Simulation summary

## silylation channel of the gas-phase VCl<sub>4</sub> + Si<sub>2</sub>Cl<sub>6</sub> reaction leading to V(SiCl<sub>3</sub>)Cl<sub>3</sub> + SiCl<sub>4</sub>
ωB97X-D3(BJ) results
new V–Si bond length in the first product: 2.42 Å
V–Si Mayer bond order in the first product (new bond): 0.91
Hirshfeld stockholder charge on the first product's vanadium atom: 0.27 e
r(Si–Cl) for the bond formed in the second product: 2.02 Å
Mayer bond order (MBO) of the newly formed Si–Cl bond in the second product: 1.25
q<sub>Hirshfeld</sub>(Si) in product 2: 0.34 e